Calculations on TiO2-terminated tetragonal SrTiO3(001), initially clean, with 2.5 HCl nm⁻² adsorbed (1.21 nm² cell) with r²SCAN+rVV10 (remark: from a provisional projection) yield a mean H-O ICOHP (added H bonded to 1 O) of -9.39 eV and a mean H-O bond order ICOBI (added H bonded to 1 O) of 0.77.

Calculations on a restructured bare (001) surface of monoclinic ZrO2 following uptake of 0.9 HBr per nm² (1.07 nm² cell) with r²SCAN+rVV10 (remark: from a provisional projection) yield a mean H-O ICOHP (added H bonded to 1 O) of -9.31 eV and a mean H-O bond order ICOBI (added H bonded to 1 O) of 0.79.